Calculated properties

## Cu2ZnO4 (#160), neutral V(O) defect (site 1 of 4), vs. pure elements, 28 atoms/cell
HSE06 results
remark: doubtful: it includes the strain energy of another functional's geometry
E_f: -1.9 eV

## BaPd4Bi2 (#136), neutral Pd(Ba) defect, vs. pure elements, 28 atoms/cell
r²SCAN+SOC results
remark: doubtful: it includes the strain energy of another functional's geometry
E_f: 2.4 eV

## Fe6CoGe (R-3m), neutral B interstitial, 32-atom cell, from the pure elements
PBEsol results
E_f: 1.0 eV

## ordered Sn0.1875Ge0.8125 (#8), neutral V(Sn) defect (site 2 of 3), 32-atom simulation cell, Sn-rich chemical potentials
HSE06 results
remark: doubtful: it includes the strain energy of another functional's geometry
E_f: 2.1 eV